Task: estimate the DFT-PBEsol result for the IMgScSe2(1 0 0) surface (space group #119) (8.5 Å film).
Answer: CBM depth below vacuum 4.3 eV

Task: estimate the DFT-PBE result for the ordered Mg0.25Zn0.75O(11-20) surface (space group #156) (4.9 Å film).
Answer: CBM depth below vacuum 3.9 eV

Q: What does DFT-PBE give for the N3Sc2V(10-10) surface (space group #164) (8.0 Å film)?
A: The surface energy is 2.3 J/m2.

Task: estimate the MACE-MPA-0 (machine-learned potential) result for the (010) surface of In2AlSb2As (space group Imm2) (19.9 Å film).
Answer: surface energy 0.4 J/m2

Task: estimate the DFT-PBE result for Ge6NbTa2 (space group #21) (remark: doubtful: it includes the strain energy of another functional's geometry).
Answer: mixing energy relative to TaGe2 and NbGe2 in the P3212 structure -0.935 meV per atom

In the lab, Si2Zr (Cmcm) shows a work function of 3.95 eV.
Q: What does DFT-PBE give for the Si2Zr(0 0 1) surface (space group #63) (5.5 Å film)?
A: The E_vac − E_F is 4.3 eV.

Task: estimate the optB88-vdW result for W2ReMoS7Se (space group Pm) (remark: doubtful: it includes the strain energy of another functional's geometry).
Answer: mixing energy relative to W2Mo2S7Se and W2Re2S7Se in the Pm structure -2.214 meV per atom

Task: estimate the rSCAN result for a sheet of SeTeW (space group #164) (4 layers).
Answer: calculated smallest direct gap 1.387 eV

Task: estimate the DFT-PBEsol result for molybdenum at the iron position (Mo(Fe)) in cubic Laves phase Fe2Hf (1 in 16).
Answer: electronic DOS in a window of about ±0.4 eV centered on the Fermi energy 0.806 states/eV per atom, DOS spin polarization near E_F -4.58 %, net spin magnetisation per cell 24.13 μB and largest on-site spin moment 1.930 μB

Task: estimate the r2SCAN+rVV10 result for aluminum at the zinc position (Al(Zn)) (site 2 of 2) in ordered Cd0.25Hg0.25Zn0.5S (space group #156) (1 in 8) (remark: doubtful: it includes the strain energy of another functional's geometry).
Answer: ΔE_sub 0.6 eV

Q: What does DFT-PBE give for a (111) film of La3In (about 9 Å thick, with Mg for the outermost In)?
A: The nearest-neighbor distance averaged over all atoms is 3.464 Å, the vertical height h between the lowest and highest atoms is 5.760 Å and the distance from a substituent to the closest unsubstituted atom of the slab is 3.483 Å.

Task: estimate the DFT (LDA) result for P substituting for S (site 2 of 3) in Sn4S7Se (space group R3m) (1 in 14).
Answer: ΔE_sub 2.2 eV

Task: estimate the DFT-PBE result for the AlCo(10-10) surface (space group #166) (6.2 Å film) (remark: doubtful: it includes the strain energy of another functional's geometry).
Answer: surface energy 1.7 J/m2

Q: What does DFT (LDA) give for the ordered Ge0.5Si0.5O2(1 0 0) surface (space group #113) (6.5 Å film) (remark: doubtful: it includes the strain energy of another functional's geometry)?
A: The surface energy is 1.6 J/m2.

Q: What does DFT (LDA) give for the fluorite-type H2Sc(1 1 0) surface (5.0 Å film)?
A: The E_vac − E_F is 2.7 eV.

Task: estimate the rev-vdW-DF2 result for O4SiTi (space group #26).
Answer: volume per atom 17 Å³/atom